First-principles data

We ran DFT (r2SCAN) on Ge5Ir3Y2 (#72) and found that its real part ε1 of the complex permittivity for 633 nm light is 5.6 and its imaginary relative permittivity (2nk) at 633 nm is 13.

When Ir3Ni3Ti2 (#47) is calculated with DFT (r2SCAN), the μ_0M_s is 0.10 T and the spin polarisation at the Fermi level is -16 %.

We ran r2SCAN shifted to the HSE06 gap on Cu4HfS4 (#121) and found that its direct absorption edge (α = 1 μm⁻¹) is 2.96 eV, its calculated absorption onset energy minus bandgap is 0.04 eV, its direct absorption edge (α = 10 μm⁻¹) is 3.49 eV, its direct-transition absorption coefficient α(589 nm) is 0.00 per μm and its maximum theoretical PV efficiency for a 0.5-micrometer-thick absorber (direct absorption only) is 4.9 %.

When Ca3Cu2P4Zn2 (#164) is calculated with DFT (r2SCAN), the electron effective mass for density of states calculations is 1.5 m_0, the electron effective density of states (Nc) at room temperature is 4.8e+19 per cm³, the energy of the next conduction band above the lowest one is 0.14 eV, the effective mass of a hole (m*h) is 0.28 m_0, the hole density-of-states effective mass is 0.67 m_0 and the effective density of states for holes at room temperature is 1.4e+19 per cm³.